A neutral Se vacancy (VSe) in ScGeSe (space group P4/nmm) (24-atom simulation cell) was studied in DFT (r2SCAN), where its mean radial displacement of the defect's first coordination shell (positive outward) equals 0.163 Å and its largest displacement of a host atom equals 0.184 Å.